Calculated properties

At the ωB97M-V/SMD//B3LYP-D4 with no outer waters level, the aqueous species Cd(C3H2O4)(OH)(H2O)3⁻ (distorted trigonal bipyramidal, singlet, ligand bound by 1 carboxyl O; ligand, in any protonation state: malonate) shows an intrinsic atomic orbital partial charge on cadmium of 1.56 e, a total IAO charge on the malonate ligand of -1.67 e, an OH ligand charge (IAO) of -0.81 e, a mean IAO fragment charge per aquo ligand of -0.03 e and an intrinsic atomic orbital (IAO) charge of the most positive hydrogen of 0.420 e.